Computed values

TM run on triclinic ZnCdHgO3 [P1, no. 1] (remark: doubtful: it includes the strain energy of another functional's geometry) finished: energy relative to the composition-weighted average of ZnCd2O3 and ZnHg2O3 in their Cc forms = 1.912 meV per atom